Simulation summary

MnIn(BO3)2 (P-1) / r2SCAN+U / mean spins with what they induce (Mn): 4 μB
Mn3O2F4 (P-1) / HSE06 / calculated least direct gap: 1.51 eV
Sn4SBr6 (C2/m) / r2SCAN+rVV10 / electrons per atom (filled shells, Sn 5s): 1.9 / band centre from the valence band top (filled shells, Sn 5s): -5.26 eV / electrons per atom (filled shells, Sn 5p): 1.5 / electrons per atom (filled shells, S 3p): 4.6 / band centre from the valence band top (filled shells, S 3p): -3.03 eV / electrons per atom (filled shells, Br 4p): 5.4
Rh3ZnGa2 (P4/mmm) / r²SCAN / formation energy: -0.7 eV per atom
Yb2Pd3Ge5 (Ibam) / r²SCAN / states at Fermi level with spin-orbit coupling: 1.03 per eV per atom
CsNaMoS4 (P2_1/m) / r2SCAN+rVV10 / electron density of states mass: 1.8 m_e / effective density of conduction states at 300 K: 5.8e+19 per cm³ / distance to the next conduction band: 0.28 eV / hole mass: 1.6 m_e / hole density of states mass: 3.2 m_e / effective density of valence states at 300 K: 1.4e+20 per cm³
Cu2RuO5 (C2/m) / r2SCAN+U / mean Bader charge (Cu): 1.25 e / mean Bader charge (Ru): 2.13 e / mean Bader charge (O): -0.93 e
Cs2NaAsS4 (C2/m) / r2SCAN+rVV10 / electron effective mass: 1.10 electron masses